Calculated properties

Boltzmann equation in the hybrid HSE06, with Cd's mass set to 48 predicts that CdAsP (space group #24) (temperature: 300, mass of: Cd, mass: 48.0) has an off-diagonal share of the phonon thermal conductivity at 300 K in an HSE06 BTE calculation with the mass of one atomic species changed of 1.75 %, a HSE06-BTE ratio of four-phonon to total scattering for heat-conducting modes at T = 300 K, with the mass of one atomic species altered of 7.1 %, a MFP above which phonons carry half of the heat at 300 K (HSE06 Boltzmann transport, mass of one element altered) of 54.1 nm, a lattice thermal conductivity along the a axis at 300 K from the Boltzmann transport equation using HSE06, with the mass of one element altered of 9.41 W/(m K), a BTE-calculated LTC along the b axis at 300 K using the HSE06 hybrid functional with one element assigned a different mass of 4.70 W/(m K) and a c-axis lattice thermal conductivity κl at T = 300 K from Boltzmann transport with the HSE06 hybrid functional and a modified mass for one element of 5.44 W/(m K).